{"formula": "bimolecular gas-phase abstraction step CH3 + TiI4 → CH3I + TiI3", "xc": "transition-state theory with Eckart tunneling on PBE0-D3(BJ)//ωB97X-D3(BJ)", "remark": "not checked against measurements", "log10 of the high-pressure-limit rate constant (cm³ molecule⁻¹ s⁻¹) at 100 °C": -16.1, "log10 of the high-pressure-limit rate constant (cm³ molecule⁻¹ s⁻¹) at 200 °C": -15.4, "log10 of the high-pressure-limit rate constant (cm³ molecule⁻¹ s⁻¹) at 300 °C": -14.9, "log10 of the high-pressure-limit rate constant (cm³ molecule⁻¹ s⁻¹) at 400 °C": -14.5}
{"formula": "the gas-phase reaction MoOCl4 + Si(OOH)(OSiH3)3 → Mo(OOSi(OSiH3)3)(OH)Cl4", "case": "second reactant: a molecular model of a hydroperoxide; surface modeled: silica", "xc": "transition-state theory with Eckart tunneling on PBE0-D3(BJ)//ωB97X-D3(BJ)", "remark": "not checked against measurements; another of the model's groups binds in the highest saddle, which may lie too low", "log10 of the high-pressure-limit rate constant (cm³ molecule⁻¹ s⁻¹) at 100 °C": -30.6, "log10 of the high-pressure-limit rate constant (cm³ molecule⁻¹ s⁻¹) at 200 °C": -28.0, "log10 of the high-pressure-limit rate constant (cm³ molecule⁻¹ s⁻¹) at 300 °C": -26.2, "log10 of the high-pressure-limit rate constant (cm³ molecule⁻¹ s⁻¹) at 400 °C": -24.8}
{"formula": "vapor-phase ligand metathesis of NbF5 with AlH3 giving NbHF4 and AlH2F", "xc": "transition-state theory with Eckart tunneling on PW6B95-D3(BJ)//ωB97X-D3(BJ)", "remark": "not checked against measurements; in ωB97M-V at 300 °C it's limited by collisions, so only an upper bound; overstated, as the saddle lies below the reactants", "log10 of the high-pressure-limit rate constant (cm³ molecule⁻¹ s⁻¹) at 100 °C": -9.4, "log10 of the high-pressure-limit rate constant (cm³ molecule⁻¹ s⁻¹) at 200 °C": -9.3, "log10 of the high-pressure-limit rate constant (cm³ molecule⁻¹ s⁻¹) at 300 °C": -9.3, "log10 of the high-pressure-limit rate constant (cm³ molecule⁻¹ s⁻¹) at 400 °C": -9.2}
{"formula": "gas-phase reaction Hf(CH3)2Cp2 + Si(OH)(CH3)(OSiH3)2 → Hf(OSi(CH3)(OSiH3)2)(CH3)2Cp + CpH", "case": "second reactant: a molecular model of a silanol beside a methyl; surface modeled: a low-k organosilicate", "xc": "transition-state theory with Eckart tunneling on PBE0-D3(BJ)//ωB97X-D3(BJ)", "remark": "not checked against measurements; part of the path wasn't followed, so the barrier may be higher", "log10 of the high-pressure-limit rate constant (cm³ molecule⁻¹ s⁻¹) at 100 °C": -23.7, "log10 of the high-pressure-limit rate constant (cm³ molecule⁻¹ s⁻¹) at 200 °C": -22.4, "log10 of the high-pressure-limit rate constant (cm³ molecule⁻¹ s⁻¹) at 300 °C": -21.5, "log10 of the high-pressure-limit rate constant (cm³ molecule⁻¹ s⁻¹) at 400 °C": -20.8}
{"formula": "silyl-transfer reaction SnCl4 + SiHCl3 → Sn(SiCl3)Cl3 + HCl in the gas phase", "xc": "transition-state theory with Eckart tunneling on r²SCAN-D4//ωB97X-D3(BJ)", "remark": "not checked against measurements", "log10 of the high-pressure-limit rate constant (cm³ molecule⁻¹ s⁻¹) at 100 °C": -41.0, "log10 of the high-pressure-limit rate constant (cm³ molecule⁻¹ s⁻¹) at 200 °C": -35.5, "log10 of the high-pressure-limit rate constant (cm³ molecule⁻¹ s⁻¹) at 300 °C": -31.8, "log10 of the high-pressure-limit rate constant (cm³ molecule⁻¹ s⁻¹) at 400 °C": -29.2}
{"formula": "gas-phase reaction CH3CH2OH + cyclo[OSiH2OSiH2] → CH3CH2OSiH2OSiH2OH", "case": "second reactant: a molecular model of a siloxane ring of two Si; surface modeled: silica", "xc": "transition-state theory with Eckart tunneling on r²SCAN-D4//ωB97X-D3(BJ)", "remark": "not checked against measurements", "log10 of the high-pressure-limit rate constant (cm³ molecule⁻¹ s⁻¹) at 100 °C": -16.7, "log10 of the high-pressure-limit rate constant (cm³ molecule⁻¹ s⁻¹) at 200 °C": -16.3, "log10 of the high-pressure-limit rate constant (cm³ molecule⁻¹ s⁻¹) at 300 °C": -15.9, "log10 of the high-pressure-limit rate constant (cm³ molecule⁻¹ s⁻¹) at 400 °C": -15.7}
{"formula": "gas-phase protolysis MoOCl4 + (CH3)2NNH2 → MoO(CH3N(CH3)NH)Cl3 + HCl", "xc": "transition-state theory with Eckart tunneling on ωB97M-V//ωB97X-D3(BJ)", "remark": "this method missed its lab check on rates; overstated, as the saddle lies below the reactants", "log10 of the high-pressure-limit rate constant (cm³ molecule⁻¹ s⁻¹) at 100 °C": -9.6, "log10 of the high-pressure-limit rate constant (cm³ molecule⁻¹ s⁻¹) at 200 °C": -10.3, "log10 of the high-pressure-limit rate constant (cm³ molecule⁻¹ s⁻¹) at 300 °C": -11.1, "log10 of the high-pressure-limit rate constant (cm³ molecule⁻¹ s⁻¹) at 400 °C": -11.7}
{"formula": "gas-phase silylation Rh(cod)Cp + SiH4 → Rh(SiH3)(cod) + CpH", "case": "cod: 1,5-cyclooctadiene", "xc": "transition-state theory with Eckart tunneling on ωB97M-V//ωB97X-D3(BJ)", "remark": "not checked against measurements; one step's saddle wasn't found in DFT", "log10 of the high-pressure-limit rate constant (cm³ molecule⁻¹ s⁻¹) at 100 °C": -33.8, "log10 of the high-pressure-limit rate constant (cm³ molecule⁻¹ s⁻¹) at 200 °C": -29.4, "log10 of the high-pressure-limit rate constant (cm³ molecule⁻¹ s⁻¹) at 300 °C": -26.5, "log10 of the high-pressure-limit rate constant (cm³ molecule⁻¹ s⁻¹) at 400 °C": -24.4}
{"formula": "gas-phase reaction C6H5NH2 + Si(OH)3(Si(OH)3) → SiH(OH)3 + Si(OH)3(NHC6H5)", "case": "second reactant: a molecular model of an oxygen vacancy, which is an Si-Si bond; surface modeled: silica", "xc": "transition-state theory with Eckart tunneling on PBE0-D3(BJ)//ωB97X-D3(BJ)", "remark": "not checked against measurements; another path may be far faster", "log10 of the high-pressure-limit rate constant (cm³ molecule⁻¹ s⁻¹) at 100 °C": -31.7, "log10 of the high-pressure-limit rate constant (cm³ molecule⁻¹ s⁻¹) at 200 °C": -28.6, "log10 of the high-pressure-limit rate constant (cm³ molecule⁻¹ s⁻¹) at 300 °C": -26.6, "log10 of the high-pressure-limit rate constant (cm³ molecule⁻¹ s⁻¹) at 400 °C": -25.2}
{"formula": "ligand-exchange reaction Ir(acac)(CO)2 + BH3 → IrH(CO)2 + BH2OC(CH3)(CHC(CH3)(O)) in the gas phase", "case": "acac: acetylacetonate", "xc": "transition-state theory with Eckart tunneling on PW6B95-D3(BJ)//ωB97X-D3(BJ)", "remark": "not checked against measurements; overstated, as the saddle lies below the reactants", "log10 of the high-pressure-limit rate constant (cm³ molecule⁻¹ s⁻¹) at 100 °C": -10.9, "log10 of the high-pressure-limit rate constant (cm³ molecule⁻¹ s⁻¹) at 200 °C": -11.4, "log10 of the high-pressure-limit rate constant (cm³ molecule⁻¹ s⁻¹) at 300 °C": -11.7, "log10 of the high-pressure-limit rate constant (cm³ molecule⁻¹ s⁻¹) at 400 °C": -11.9}
{"formula": "gas-phase oxidative addition Mo(CH2CHCH2)Cp(CO) + NH3 → MoH(CH2CHCH2)(NH2)Cp(CO)", "xc": "transition-state theory with Eckart tunneling on ωB97M-V//ωB97X-D3(BJ)", "remark": "this method missed its lab check on rates; may be far slower at low pressure", "log10 of the high-pressure-limit rate constant (cm³ molecule⁻¹ s⁻¹) at 100 °C": -19.9, "log10 of the high-pressure-limit rate constant (cm³ molecule⁻¹ s⁻¹) at 200 °C": -18.7, "log10 of the high-pressure-limit rate constant (cm³ molecule⁻¹ s⁻¹) at 300 °C": -17.8, "log10 of the high-pressure-limit rate constant (cm³ molecule⁻¹ s⁻¹) at 400 °C": -17.2}
{"formula": "gas-phase oxidative addition of CH3CH2I to Ru(dmbd)(CO)2 to give Ru(C2H5)(dmbd)I(CO)2", "case": "dmbd: 2,3-dimethylbutadiene", "xc": "transition-state theory with Eckart tunneling on r²SCAN-D4//ωB97X-D3(BJ)", "remark": "the same calculation in ωB97M-V missed its lab check on rates; may be far slower at low pressure; backside and radical paths weren't searched", "log10 of the high-pressure-limit rate constant (cm³ molecule⁻¹ s⁻¹) at 100 °C": -22.3, "log10 of the high-pressure-limit rate constant (cm³ molecule⁻¹ s⁻¹) at 200 °C": -21.0, "log10 of the high-pressure-limit rate constant (cm³ molecule⁻¹ s⁻¹) at 300 °C": -20.1, "log10 of the high-pressure-limit rate constant (cm³ molecule⁻¹ s⁻¹) at 400 °C": -19.4}
{"formula": "gas-phase reaction CoCp(CO)2 + SiCl(OSiH3)3 → CoCl(CO)2 + Si(OSiH3)3(cyclo[CHCHCHCHCH])", "case": "second reactant: a molecular model of a chloride; surface modeled: silica", "xc": "transition-state theory with Eckart tunneling on ωB97M-V//ωB97X-D3(BJ)", "remark": "not checked against measurements; needs a change of spin, so may be far slower", "log10 of the triplet-channel high-pressure limiting rate coefficient in cm³ molecule⁻¹ s⁻¹ at 100 °C": -34.6, "log10 of the triplet-channel high-pressure limiting rate coefficient in cm³ molecule⁻¹ s⁻¹ at 200 °C": -30.7, "log10 of the triplet-channel high-pressure limiting rate coefficient in cm³ molecule⁻¹ s⁻¹ at 300 °C": -28.2, "log10 of the triplet-channel high-pressure limiting rate coefficient in cm³ molecule⁻¹ s⁻¹ at 400 °C": -26.3}
{"formula": "gas-phase reaction MoF6 + C6H5OH → Mo(OC6H5)F5 + HF", "case": "second reactant: a molecular model of a phenolic hydroxyl; surface modeled: an oxidised carbon mask, or a resist", "xc": "transition-state theory with Eckart tunneling on ωB97M-V//ωB97X-D3(BJ)", "remark": "not checked against measurements", "log10 of the high-pressure-limit rate constant (cm³ molecule⁻¹ s⁻¹) at 100 °C": -23.0, "log10 of the high-pressure-limit rate constant (cm³ molecule⁻¹ s⁻¹) at 200 °C": -21.4, "log10 of the high-pressure-limit rate constant (cm³ molecule⁻¹ s⁻¹) at 300 °C": -20.4, "log10 of the high-pressure-limit rate constant (cm³ molecule⁻¹ s⁻¹) at 400 °C": -19.6}
{"formula": "the gas-phase reaction Hf(CH3O)(MeCp)2(CH3) + cyclo[NHSiH2NHSiH2] → Hf(cyclo[NSiH2NHSiH2])(MeCp)2(CH3) + CH3OH", "case": "second reactant: a molecular model of a silazane ring of two Si; surface modeled: silicon nitride", "xc": "transition-state theory with Eckart tunneling on ωB97M-V//ωB97X-D3(BJ)", "remark": "not checked against measurements; a structure keeps a stray imaginary mode; part of the path wasn't followed, so the barrier may be higher", "log10 of the high-pressure-limit rate constant (cm³ molecule⁻¹ s⁻¹) at 100 °C": -23.3, "log10 of the high-pressure-limit rate constant (cm³ molecule⁻¹ s⁻¹) at 200 °C": -21.9, "log10 of the high-pressure-limit rate constant (cm³ molecule⁻¹ s⁻¹) at 300 °C": -21.0, "log10 of the high-pressure-limit rate constant (cm³ molecule⁻¹ s⁻¹) at 400 °C": -20.3}
{"formula": "gas-phase reaction Si(CH3)2(N(CH3)2)2 + SiH3OH → Si(CH3)2(OSiH3)(N(CH3)2) + HN(CH3)2", "case": "second reactant: a molecular model of a lone silanol, in its smallest model; surface modeled: silica", "xc": "transition-state theory with Eckart tunneling on PBE0-D3(BJ)//ωB97X-D3(BJ)", "remark": "not checked against measurements; part of the path wasn't followed, so the barrier may be higher", "log10 of the high-pressure-limit rate constant (cm³ molecule⁻¹ s⁻¹) at 100 °C": -22.2, "log10 of the high-pressure-limit rate constant (cm³ molecule⁻¹ s⁻¹) at 200 °C": -20.9, "log10 of the high-pressure-limit rate constant (cm³ molecule⁻¹ s⁻¹) at 300 °C": -20.0, "log10 of the high-pressure-limit rate constant (cm³ molecule⁻¹ s⁻¹) at 400 °C": -19.3}
{"formula": "vapor-phase ligand metathesis of Rh(CH2CHCH2)3 with AlCl3 giving Rh(CH2CHCH2)2Cl and Al(CH2CHCH2)Cl2", "xc": "transition-state theory with Eckart tunneling on PBE0-D3(BJ)//ωB97X-D3(BJ)", "remark": "not checked against measurements; in ωB97M-V at 300 °C it's limited by the products' separation, so only an upper bound; overstated, as the saddle lies below the reactants", "log10 of the high-pressure-limit rate constant (cm³ molecule⁻¹ s⁻¹) at 100 °C": -19.6, "log10 of the high-pressure-limit rate constant (cm³ molecule⁻¹ s⁻¹) at 200 °C": -17.1, "log10 of the high-pressure-limit rate constant (cm³ molecule⁻¹ s⁻¹) at 300 °C": -15.4, "log10 of the high-pressure-limit rate constant (cm³ molecule⁻¹ s⁻¹) at 400 °C": -14.2}
{"formula": "the gas-phase abstraction Pt(CH3)2(cod) + H → Pt(cyclo[CH2CH2CHCHCH2CHCHCH])(CH3)2 + H2", "case": "cod: 1,5-cyclooctadiene", "xc": "transition-state theory with Eckart tunneling on PW6B95-D3(BJ)//ωB97X-D3(BJ)", "remark": "not checked against measurements", "log10 of the high-pressure-limit rate constant (cm³ molecule⁻¹ s⁻¹) at 100 °C": -11.7, "log10 of the high-pressure-limit rate constant (cm³ molecule⁻¹ s⁻¹) at 200 °C": -11.5, "log10 of the high-pressure-limit rate constant (cm³ molecule⁻¹ s⁻¹) at 300 °C": -11.3, "log10 of the high-pressure-limit rate constant (cm³ molecule⁻¹ s⁻¹) at 400 °C": -11.1}
{"formula": "the gas-phase reaction WCl5 + Si(NH2)(OSiH3)3 → W(NH2)Cl4 + SiCl(OSiH3)3", "case": "second reactant: a molecular model of an amino group on oxide; surface modeled: silicon oxynitride", "xc": "transition-state theory with Eckart tunneling on PBE0-D3(BJ)//ωB97X-D3(BJ)", "remark": "not checked against measurements; overstated, as the saddle lies below the reactants; strong spin-orbit coupling is left out", "log10 of the high-pressure-limit rate constant (cm³ molecule⁻¹ s⁻¹) at 100 °C": -16.7, "log10 of the high-pressure-limit rate constant (cm³ molecule⁻¹ s⁻¹) at 200 °C": -16.7, "log10 of the high-pressure-limit rate constant (cm³ molecule⁻¹ s⁻¹) at 300 °C": -16.7, "log10 of the high-pressure-limit rate constant (cm³ molecule⁻¹ s⁻¹) at 400 °C": -16.7}
{"formula": "oxidative addition RhCl3(g) + SiH4(g) → RhH(SiH3)Cl3(g)", "xc": "transition-state theory with Eckart tunneling on r²SCAN-D4//ωB97X-D3(BJ)", "remark": "the same calculation in ωB97M-V missed its lab check on rates; a ground state's spin is unsure; overstated, as the saddle lies below the reactants; may be far slower at low pressure", "log10 of the high-pressure-limit rate constant (cm³ molecule⁻¹ s⁻¹) at 100 °C": -9.4, "log10 of the high-pressure-limit rate constant (cm³ molecule⁻¹ s⁻¹) at 200 °C": -9.3, "log10 of the high-pressure-limit rate constant (cm³ molecule⁻¹ s⁻¹) at 300 °C": -9.4, "log10 of the high-pressure-limit rate constant (cm³ molecule⁻¹ s⁻¹) at 400 °C": -9.6}
{"formula": "H + SiH3Cl → HCl + SiH3 (abstraction, gas phase)", "xc": "transition-state theory with Eckart tunneling on CCSD(T)//ωB97X-D3(BJ)", "remark": "this method's rates of abstraction were about tenfold off measurements; a lower saddle may exist", "log10 of the high-pressure-limit rate constant (cm³ molecule⁻¹ s⁻¹) at 100 °C": -22.4, "log10 of the high-pressure-limit rate constant (cm³ molecule⁻¹ s⁻¹) at 200 °C": -19.8, "log10 of the high-pressure-limit rate constant (cm³ molecule⁻¹ s⁻¹) at 300 °C": -18.1, "log10 of the high-pressure-limit rate constant (cm³ molecule⁻¹ s⁻¹) at 400 °C": -16.9}
{"formula": "oxidative addition step Ir(acac)(CO)2 (g) + SiH2Cl2 (g) → Ir(SiH2Cl)(acac)Cl(CO)2 (g)", "case": "acac: acetylacetonate", "xc": "transition-state theory with Eckart tunneling on PW6B95-D3(BJ)//ωB97X-D3(BJ)", "remark": "the same calculation in ωB97M-V missed its lab check on rates; part of the path wasn't followed, so the barrier may be higher; may be far slower at low pressure", "log10 of the high-pressure-limit rate constant (cm³ molecule⁻¹ s⁻¹) at 100 °C": -26.8, "log10 of the high-pressure-limit rate constant (cm³ molecule⁻¹ s⁻¹) at 200 °C": -24.4, "log10 of the high-pressure-limit rate constant (cm³ molecule⁻¹ s⁻¹) at 300 °C": -22.8, "log10 of the high-pressure-limit rate constant (cm³ molecule⁻¹ s⁻¹) at 400 °C": -21.6}
{"formula": "H + Nb(CH3)3Cl2 → HCl + Nb(CH3)3Cl (abstraction, gas phase)", "xc": "transition-state theory with Eckart tunneling on PW6B95-D3(BJ)//ωB97X-D3(BJ)", "remark": "not checked against measurements", "log10 of the high-pressure-limit rate constant (cm³ molecule⁻¹ s⁻¹) at 100 °C": -12.5, "log10 of the high-pressure-limit rate constant (cm³ molecule⁻¹ s⁻¹) at 200 °C": -12.0, "log10 of the high-pressure-limit rate constant (cm³ molecule⁻¹ s⁻¹) at 300 °C": -11.6, "log10 of the high-pressure-limit rate constant (cm³ molecule⁻¹ s⁻¹) at 400 °C": -11.4}
{"formula": "gas-phase reaction Hf(N(CH3)2)3Cp + cyclo[CH2SiH2CH2SiH2] → Hf(CH2SiH2CH2SiH2N(CH3)2)(N(CH3)2)2Cp", "case": "second reactant: a molecular model of a carbosilane ring of two Si; surface modeled: a low-k organosilicate", "xc": "transition-state theory with Eckart tunneling on PBE0-D3(BJ)//ωB97X-D3(BJ)", "remark": "not checked against measurements; another of the model's groups binds in the highest saddle, which may lie too low", "log10 of the high-pressure-limit rate constant (cm³ molecule⁻¹ s⁻¹) at 100 °C": -25.5, "log10 of the high-pressure-limit rate constant (cm³ molecule⁻¹ s⁻¹) at 200 °C": -23.9, "log10 of the high-pressure-limit rate constant (cm³ molecule⁻¹ s⁻¹) at 300 °C": -22.7, "log10 of the high-pressure-limit rate constant (cm³ molecule⁻¹ s⁻¹) at 400 °C": -21.9}